First-principles data

1. reaction Ru(hfac)2* → Ru(hfac)* + hfac* on Ru(0001), hfac: hexafluoroacetylacetonate: RPBE//rev-vdW-DF2 barrier height from the adsorbed reactant to the transition state 0.78 eV
2. H-transfer step from adsorbed CH3C(CH2)CH3 to the Mo(110) surface, CH3C(CH2)CH3* → CH3C(CH2)CH2* + H*: r2SCAN+rVV10//rev-vdW-DF2 (remark: the same calculation in rev-vdW-DF2 missed its lab check) barrier height from the adsorbed reactant to the transition state 0.40 eV, saddle-point energy with respect to the gaseous reactant -1.41 eV